Task: estimate the r2SCAN meta-GGA result for Cl migration by the interstitial mechanism in BAs (space group F-43m) (zinc-blende, charge -1).
Answer: migration barrier for 3D diffusion 1.59 eV

Task: estimate the r²SCAN with HSE06 band edges result for tin substituting for gallium (Sn_Ga) in Ba2Ga6O11 (space group Pnnm) (site 2c at 0 0.5 0, in the growth that favours it most).
Answer: formation energy E_f of the defect with charge +1 for a Fermi level at the top of the valence band -2.87 eV and formation energy E_f of the defect with charge 0 for a Fermi level at the top of the valence band 1.64 eV

Task: estimate the r²SCAN with HSE06 band edges result for antisite lithium on the calcium sublattice (Li_Ca) in B2CaLi4O6 (space group Pnnm) (in the growth that favours it most) (remark: further charges may be stable).
Answer: formation energy with the Fermi level at midgap -0.02 eV

Q: What does r²SCAN with HSE06 band edges give for antisite silicon on the zinc sublattice (Si_Zn) in AsP3Si2Zn2 (space group C2)?
A: The transition level ε(2+/+) measured from the VBM is 1.25 eV, the transition level ε(2+/+) measured down from the CBM is 0.64 eV, the transition level ε(+/0) measured from the VBM is 1.67 eV and the transition level ε(+/0) measured down from the CBM is 0.23 eV.

Task: estimate the r²SCAN+rVV10 with HSE06 band edges result for erbium substituting for indium in In2AlAs3 (space group No. 119) (at the allowed chemical potentials that minimize its formation energy).
Answer: formation energy with the Fermi level at midgap 1.76 eV

Q: What does r²SCAN with HSE06 band edges give for interstitial Ge in BeGeAs2 (space group I-42d)?
A: The transition level ε(2+/0) measured from the VBM is 0.62 eV and the transition level ε(2+/0) measured down from the CBM is 0.68 eV.

Q: What does r2SCAN meta-GGA give for the Mn5Sn7 (110) surface (space group I4mm) (Sn termination above 2 Sn and, on the other side, 2 Mn termination above MnSn3)?
A: The mean surface energy γ is 0.78 J/m2 and the mean direction-averaged surface stress (tensile positive) is 0.3 N/m.

Task: estimate the HSE06 hybrid DFT result for the chlorine–nitrogen complex (Cl_O–N_O) in monoclinic Ga2O3.
Answer: E_bind (Cl_O^{+} + N_O^{+} ⇌ (Cl_O–N_O)^{2+}, > 0 is attractive) -0.26 eV, E_bind (Cl_O^{+} + N_O^{0} ⇌ (Cl_O–N_O)^{+}, > 0 is attractive) 0.05 eV and E_bind (Cl_O^{+} + N_O^{-} ⇌ (Cl_O–N_O)^{0}, > 0 is attractive) 0.68 eV